r2SCAN+rVV10 predicts that a 5-atom Nb cluster on bare ZrN(100) (unreacted with the surface) (remark: this method missed its lab check) has a heaped or upright form energy, taken relative to the flat-lying form of 0.07 eV.

rev-vdW-DF2 predicts that zinc cluster (n = 4) on a bare MgO(100) substrate (not reacted with the substrate) (remark: the same calculation in r2SCAN+rVV10 missed its lab check) has a heaped or upright form energy, taken relative to the flat-lying form of -0.25 eV.

rev-vdW-DF2 predicts that Zn_5/ML-MoTe$_2$ (ML = monolayer) (not reacted with the substrate) (remark: the same calculation in r2SCAN+rVV10 missed its lab check) has a heaped or upright form energy, taken relative to the flat-lying form of 0.13 eV.

rev-vdW-DF2 gives a 3-atom In cluster on Si(111), with one CH3 on each top Si atom (unreacted with the surface) (remark: the same calculation in r2SCAN+rVV10 missed its lab check) a heaped or upright form energy, taken relative to the flat-lying form of 0.04 eV.

r2SCAN+rVV10 gives a 4-atom W cluster on bare RuAl(110) (unreacted with the surface) (remark: this method missed its lab check; the slab's magnetism may be an artefact) a heaped or upright form energy, taken relative to the flat-lying form of 1.20 eV.